Computed values

gas-phase dissociative ionization e⁻ + SiMe2(tBu) → SiMe(tBu) + CH3⁺ + 2 e⁻; PBE0-D3(BJ)//ωB97X-D3(BJ) (remark: not checked against measurements); thermodynamic energy threshold E_thr at 0 K 12.86 eV
amorphous In-Zn oxide (In:Zn = 5:1), O atom (neighbours In at 2.05 Å (which has 4 O), In at 2.06 Å (6 O), In at 2.07 Å (6 O); 2.53 Å from the defect) at interstitial H (charge -1; as H on metal; nearest metals Zn at 1.6 Å, In at 1.9 Å, In at 2.9 Å, Zn at 3.1 Å and In at 3.5 Å); r2SCAN ΔSCF (remark: not checked against measurements; a learned potential made the glass; usually not the lowest form at this charge; without the cell's charged background, about 0.2 eV higher per unit of positive charge); O 1s core-level binding energy shift relative to the O average in the defect-free film -0.49 eV